When Ca2PdH4 (I4/mmm) is calculated with r2SCAN0, the calculated minimum direct band gap is 2.125 eV. When CaY2SnO6 (R3) is calculated with DD-r2SCANH, the calculated minimum direct band gap is 6.738 eV. We ran DFT (PBEsol) on BeZn4S3Se2 (R3m) and found that its calculated minimum direct band gap is 1.611 eV. We ran DD-RSH-CAM on MgCdZn2O4 (Cmmm) ([010], [001] shear strain component = +0.75%) and found that its calculated minimum direct band gap is 3.565 eV.